| Crystal | System | Theory | Remark | Segregation energy from a substitutional site in bulk Au (negative if bound) [eV] |
|---|---|---|---|---|
| F impurity at the Σ5 (210)[001] symmetric tilt grain boundary in face-centered cubic Au | Au substitutional site, 1.4 Å off the boundary plane, 1 solute/0.76 nm² | r2SCAN | this method missed its lab check | -0.13 |